DFT results

Compound & Symmetry & Functional & Shortest distance from Ge to another atom [Å] \\
\hline
Ge$_2$N$_2$O & C2/m, No. 12 & GGA-PBE & 1.824 \\
Ge (germanium) & C2/m, No. 12 & GGA-PBEsol & 2.876 \\